Computed values

compound, symmetry, system, theory, remark, result
monoclinic AgCl3K, C2/c, -, DFT-r2SCAN, -, bulk modulus B_0 16 GPa
hexagonal AlGaZn2Zr2, P-6m2, "(11-20) slab, 6.4 Å film", DFT-r2SCAN, -, D(E) averaged from about 0.2 eV below to about 0.2 eV above E_F 0.775 states/eV per atom
rhombohedral AgCo2Cu, R-3m, "(11-20) slab, 5.2 Å film", DFT-r2SCAN, -, vacuum work function 4.26 eV
tetragonal Cu3Ta, P4/mmm, "substitutional Ag impurity at the Cu site (AgCu) (13-fold site), 1 in 24", DFT-r2SCAN, -, unit-cell parameter a 2.838 Å; c-axis length 6.608 Å; average distance from the dopant site to its 13 nearest neighbors 2.741 Å; ΔV_atom/V_atom 1.414 %
orthorhombic PdRu3Si3Zr2, Amm2, -, MACE-MPA-0 (machine-learned potential), -, volume 15.4 Å³ per atom
monoclinic GaIn5S3Se3, Cm, "2D form, 2 layers", r²SCAN+D3(BJ)-ATM, doubtful, conduction band minimum below the vacuum level 4.42 eV
Si2GeSn, Pmm2, "Sb substituting for Sn (next to 2 Ge and 2 Sn), 1 in 8", r²SCAN+SOC, doubtful: it includes the strain energy of another functional's geometry, ΔE_sub 0.48 eV
tetragonal In2MgSe4, P-42m, -, DFT-HSE06, -, calculated largest eigenvalue gap in the neighborhood of the Fermi level 2.027 eV; calculated HOMO-LUMO gap 2.027 eV
monoclinic Ge5Si6Sn, Pm, "substitutional Al impurity at the Si site (AlSi) (site 4 of 6), 1 in 24", DFT (LDA), doubtful: it includes the strain energy of another functional's geometry, ΔE_sub 0.61 eV
rhombohedral AlNZr6, R-3, "(11-20) slab, 12.6 Å film", DFT-r2SCAN, -, D(E) averaged from about 0.2 eV below to about 0.2 eV above E_F 0.969 states/eV per atom
La3RhAg2In3, P31m, "Zn substituting for In, 1 in 9", BEEF-vdW, -, D(E) averaged from about 0.4 eV below to about 0.4 eV above E_F 0.945 states/eV per atom
trigonal CsMo2O8V, P-3m1, -, DFT-HSE06, -, largest local spin magnetic moment μ_spin 1.792 μB
Pb4Cd2S3Se3, C2/m, "(010) surface, 6.2 Å film", DFT-r2SCAN, -, vacuum work function 4.37 eV
INTh, -, 2D form, DFT-HSE06, -, calculated largest eigenvalue gap in the neighborhood of the Fermi level 3.947 eV; calculated HOMO-LUMO gap 3.947 eV
tetragonal NbO4Ru, P-42_1m, -, DFT-HSE06, -, lowest q = 0 optical phonon frequency ν_opt (minus sign if imaginary) -1060 cm^-1
orthorhombic AlCTa3, Cmcm, -, PET-MAD-S 1.6 (machine-learned potential), -, VRH shear modulus G 97.79 GPa; VRH Young's modulus 250.4 GPa; Voigt-Reuss-Hill Poisson ratio ν_VRH 0.281
monoclinic As2Rh2SeTe, P2_1, -, PET-OMAD-S (machine-learned potential), -, bulk modulus B_0 131 GPa
triclinic Al3AsInP3, P1, "substitutional Sn impurity at the Al site (SnAl) (site 2 of 3), 1 in 12", DFT-r2SCAN, -, unit-cell parameter a 3.999 Å; unit-cell parameter b 6.945 Å; c-axis length 6.909 Å; average distance from the dopant site to its 4 nearest neighbors 2.587 Å; ΔV_atom/V_atom 1.404 %
orthorhombic GeNb2SiW, Pmc2_1, -, rev-vdW-DF2, doubtful: it includes the strain energy of another functional's geometry, mixing energy relative to Nb2WSi2 and Nb2WGe2 in the P4/mbm structure 2.274 meV per atom
monoclinic Hg3Te7Zn4, Cm, "substitutional Cd impurity at the Zn site (CdZn) (site 4 of 4), 1 in 12", DFT-r2SCAN, -, unit-cell parameter a 7.745 Å; unit-cell parameter b 4.471 Å; c-axis length 25.78 Å; average distance from the dopant site to its 4 nearest neighbors 2.836 Å; ΔV_atom/V_atom 1.001 %
InGaS2, I4/mcm, -, DFT (LDA), -, D(E) averaged from about 0.4 eV below to about 0.4 eV above E_F 0.123 states/eV per atom
cubic NNi2W3, P4_132, "neutral antisite N on the Ni sublattice (NNi), 24-atom cell", DFT-HSE06, -, D(E) averaged from about 0.4 eV below to about 0.4 eV above E_F 0.386 states/eV per atom
rhombohedral O12Ti6W, R-3, "(11-20) slab, 9.0 Å film", DFT-r2SCAN, -, largest local spin magnetic moment μ_spin 0.659 μB
cubic Co7Ge6Ti4, Im-3m, "substitutional Nb impurity at the Ti site (NbTi), 1 in 8", PET-MAD-S 1.6 (machine-learned potential), -, ΔE_sub 0.81 eV